{"formula": "KFeTe₂", "sg": "C2/c", "xc": "GGA-PBE", "net magnetic moment [μB per atom]": 0.0}
{"formula": "L12 Ag₃Mg", "sg": "Pm3̄m", "xc": "WC", "remark": "doubtful", "mean Fermi velocity [10⁵ m/s]": 12.06}
{"formula": "ferrous orthotitanate", "sg": "Fd3̄m", "xc": "GGA-PBE", "density of states within about 0.4 eV of the Fermi level [states/eV per atom]": 0.468, "spin polarisation near the Fermi level [%]": -99.82, "largest spin moment on one atom [μB]": 3.376, "observed": "Fe2TiO4 (phase not stated): ordered moment 4.2 μB (for Fe, 4.2 K)"}
{"formula": "PbGe", "sg": "F4̄3m", "xc": "r²SCAN+rVV10", "volume [Å³ per atom]": 32}
{"formula": "hafnium germanate", "sg": "Cmmm", "xc": "HSE06@PBE", "calculated band gap [eV]": 3.6}
{"formula": "InGaAlP₃", "sg": "P3m1", "case": "constrained to the InGaAlAs₃ lattice", "xc": "GGA-PBEsol", "remark": "without LO-TO splitting", "highest zone-center phonon frequency [cm⁻¹]": 379}
{"formula": "MgBe₂Zn₃Se₆", "sg": "P31m", "xc": "HSE06 hybrid DFT", "calculated band gap [eV]": 3.4}
{"formula": "HfO2", "sg": "P42/nmc", "xc": "DFT-LDA", "calculated band gap [eV]": 4.5, "observed": "HfO2 (amorphous): band gap 5.7 eV (electron energy loss spectroscopy)"}
{"formula": "Mo₄S₅Se₃", "sg": "P3m1", "xc": "PBE+D3(BJ)", "density [g/cm³]": 5.952, "mean distance to the nearest neighbour [Å]": 2.433, "lattice constant a [Å]": 3.195, "lattice constant c [Å]": 24.64, "mean distance from the Mo site to its 6 nearest neighbours [Å]": 2.448}
{"formula": "Hf4Co7Ge6", "sg": "Im-3m", "case": "-1.5% biaxial strain in the (110) plane", "xc": "PET-OMat-S (machine-learned potential)", "energy relative to the unstrained cell [meV/atom]": 7.206, "mean in-plane stress, positive in tension [GPa]": -5.525}
{"formula": "Cs₂MnGe₃O₉", "sg": "P6₃/m", "xc": "r2SCAN meta-GGA", "net magnetic moment [μB per atom]": 0.0}
{"formula": "Fe₂BiAsO₆", "sg": "Cmc2₁", "xc": "PBE+U", "lattice constant a [Å]": 8.257, "lattice constant b [Å]": 12.39, "lattice constant c [Å]": 5.448}